Computed values

Task: estimate the r2SCAN+rVV10 result for CdHgMg2Se4 (I-4).
Answer: total magnetic moment per atom 0.0 μB per atom

Q: What does HSEsol give for Ag3SnTe3 (P21/c)?
A: The total magnetic moment per atom is 0.0 μB per atom.

Q: What does r2SCAN give for Y2Ni (Pnma)?
A: The total magnetic moment per atom is 0.0 μB per atom.

Task: estimate the r2SCAN result for Hg3Nd4 (R-3) (remark: 4f moments left out).
Answer: total magnetic moment per atom 0.3 μB per atom

Q: What does r2SCAN+rVV10 give for LiSr4CuO4(CO3)2 (I-42m)?
A: The total magnetic moment per atom is 0.0 μB per atom.

Q: What does r2SCAN give for BaBiPr (I4/mmm) (remark: 4f moments left out; the magnetic order is undecided)?
A: The total magnetic moment per atom is 0.2 μB per atom.

Q: What does r2SCAN give for ordered UGe1.5Si1.5 (Pmmm)?
A: The total magnetic moment per atom is 0.0 μB per atom.

Task: estimate the r2SCAN+rVV10 result for BiCsPb3 (I4mm).
Answer: total magnetic moment per atom 0.0 μB per atom